Computed values

Ru-99 Mossbauer data on Ta2Ru2SbAs (space group Pm) was studied in r²SCAN, where its mean IS (vs. metallic Ru) equals -0.18 mm/s. Ru-99 Mossbauer data on Sc5Ru3 (space group P4/mmm) was studied in r²SCAN, where its mean IS (vs. metallic Ru) equals -0.05 mm/s. Ru-99 Mossbauer data on Y4Ru3Ag (space group P4/mmm) was studied in r²SCAN, where its mean IS (vs. metallic Ru) equals -0.13 mm/s. Ru-99 Mossbauer data on Er5Ru19P12 (space group P-62m) was studied in r²SCAN, where its mean IS (vs. metallic Ru) equals -0.38 mm/s. Within r²SCAN, Ru-99 Mossbauer data on Nb3FeRu2 (space group Cmmm) is found to have a mean IS (vs. metallic Ru) of 0.09 mm/s. Within r²SCAN, Ru-99 Mossbauer data on TiRu6Si5 (space group Cmmm) is found to have a mean IS (vs. metallic Ru) of -0.41 mm/s. Within r²SCAN, Ru-99 Mossbauer data on Hf4Ru12C3 (space group P4/mmm) is found to have a mean IS (vs. metallic Ru) of -0.19 mm/s. Within r²SCAN, Ru-99 Mossbauer data on Ru3PtGa4 (space group Pmmm) is found to have a mean IS (vs. metallic Ru) of -0.64 mm/s.